Computed values

Compound; Space group; System; Theory; Remark; Result
(001)-oriented tetragonal tungsten silicide surface; -; thickness t = 7.8 Å; PET-OMAD-S (machine-learned potential); -; surface energy γ 2.5 J m-2
(100)-oriented C1 Ge4 Si5 surface; Imm2; thickness t = 3.7 Å; PBEsol; -; VBM depth below vacuum 5.1 eV
L10-ordered MnGa; -; molybdenum replacing manganese, +1.5% equibiaxial strain parallel to (001), Mo doping level 12.5%; PBEsol; -; "density of states within about 0.4 eV of the Fermi energy 0.580 states/eV per atom; DOS spin polarization near EF -19.41 %; net spin magnetization integrated over the cell 17.88 μB; maximum local spin moment 2.533 μB"
Ge3 Hf3 N8; P-6; bismuth replacing germanium, sublattice concentration 1/6; r2SCAN; doubtful: it includes the strain energy of another functional's geometry; substitution energy 3.3 eV
spinel Sn3N4; Fd-3m; neutral Sn vacancy (6-fold site), 28-atom cell, Sn-rich; PET-OMat-S (machine-learned potential); -; formation enthalpy 7.2 eV
(110)-oriented thortveitite-type cadmium diarsenate surface; -; thickness t = 16.7 Å; PBE; -; VBM depth below vacuum 7.2 eV
cobalt metal (Co); -; (111)-oriented film, ≈10-Å-thick layer; revPBE; -; "N(EF) 1.341 states/eV per atom; DOS spin polarization near EF -76.57 %; maximum local spin moment 1.784 μB"
Au2 Ge1; I41/amd; -; SevenNet-l3i5 (machine-learned potential); doubtful; volume per atom 20 Å³/atom
Ge3 S1 Sb2 Se2 Te3; Cm; -; PBEsol; -; volume per atom 27 Å³/atom
C1 Ge1 Re2 Y1; Cmcm; -; rev-vdW-DF2; -; density of states within about 0.4 eV of the Fermi energy 0.543 states/eV per atom
B2 TaW; -; neutral tantalum-on-tungsten antisite, 32-site supercell; PBE; -; "average nearest-neighbor outward relaxation at the defect site 0.027 Å; largest host-atom relaxation distance 0.027 Å"
MoSSe; P-3m1; sheet, 5 layers; vdW-DF-cx; doubtful; E_vac − E_CBM 4.6 eV